Task: estimate the r²SCAN result for a (001)-oriented surface of Y4Ca5Ge10 (No. 38) (another cut of the same face).
Answer: surface energy 0.5 J/m²

Q: What does r²SCAN give for a (114)-oriented surface of tantalum carbide (No. 139) (remark: perhaps lowered by a distortion)?
A: The surface energy is 1.1 J/m².
Measurements on TaC (phase not stated) find a mean surface energy of 1.29 J/m² (1373 K).